Computed values

We ran HSE06 hybrid DFT on TiNF (I4$_{1}$md) and found that its ΔE$_{f}$ is -2.23 eV/atom.
We ran r2SCAN meta-GGA on SmTlPb$_{2}$ (P4/mmm) and found that its ΔE$_{f}$ is -0.44 eV/atom.
We ran r2SCAN meta-GGA on BaPt$_{2}$Sb$_{2}$ (C2/m) and found that its ΔE$_{f}$ is -0.90 eV/atom.
We ran r2SCAN meta-GGA on W3Co2Si (Fd-3m) and found that its ΔE$_{f}$ is -0.08 eV/atom.